Computed values

We ran HSE06 hybrid DFT on Er replacing Te in paratellurite (tellurium dioxide) and found that its distance from the Er atom to its nearest neighbour, O (charge -1) is 2.17 Å and its displacement of the Er atom from the lattice site (charge -1) is 0.35 Å.